OH-terminated α-cristobalite SiO2(101) with 4.9 OH nm⁻² as single silanols, reaction O-H* + SiMeCl3 → O-SiMeCl2* + HCl (first ligand exchange), simulation cell of area 1.63 nm² by r2SCAN+rVV10 -> Si–O interatomic distance for the new bond in the product structure 1.61 angstrom
Si(100)-(2×1) surface with every surface dimer terminated by one H per atom, etch step (*Ge)2(*GeH)SiH + H2O2(g) → (*Ge)(*GeH)SiH(OH) + *Ge(OH) (H2O2 breaking the Si-Ge back bond; Ge in place of three of the site's Si neighbours), cell area 1.18 nm² by r2SCAN+rVV10 -> new silicon–oxygen bond length in the product 1.68 angstrom, new germanium–oxygen bond length in the product 1.91 angstrom